Compound & System & Functional & Remark & Computed Eg at -2 V/nm [eV] & Computed Eg at -1 V/nm [eV] & Computed Eg at -0.4 V/nm [eV] & Computed Eg at 0 V/nm [eV] & Computed Eg at 0.4 V/nm [eV] & Computed Eg at 1 V/nm [eV] \\
\hline
α-In2Se3-type monolayer of Al2Se3 in its polar form & fourfold site at the bottom and sixfold site at the top, vertical D/ε0 field applied, sign positive up, ionic positions fixed & DFT (PBEsol) & not checked against measurements & 1.619 & 1.586 & 1.567 & 1.553 & 1.540 & 1.519 \\